DFT results

| crystal | symmetry | theory | surface formation energy [J/m²] |
|---|---|---|---|
| CsYCdSe3(011) | Cmcm, orthorhombic | r2SCAN | 0.37 |